{"compound": "AlAu3Pd4", "space_group": "I4/mmm", "method": "EAM (force field)", "remark": "doubtful: it relaxed to a cell whose proportions differ from the given one's by over 8%", "mean atomic volume [Å³ per atom]": 15.8}
{"compound": "Ga3SiCPN2", "space_group": "Pm", "method": "r2SCAN", "mean atomic volume [Å³ per atom]": 12.9}